First-principles data

Within binary-encounter-Bethe (BEB) theory on Hartree-Fock orbitals with an ωB97M-V threshold, gaseous Ru(Me-amd)2(CO) (name: carbonylbis(N,N'-dimethylacetamidinato)ruthenium) (remark: not checked against measurements; Hartree-Fock's electronic state may differ from DFT's) is found to have a total electron-impact ionization cross section at 8 eV of 0.305 Å², a total electron-impact ionization cross section at 10 eV of 1.09 Å², a total electron-impact ionization cross section at 12 eV of 2.40 Å², a total electron-impact ionization cross section at 15 eV of 5.22 Å², a total electron-impact ionization cross section at 20 eV of 12.3 Å² and a total electron-impact ionization cross section at 30 eV of 23.6 Å².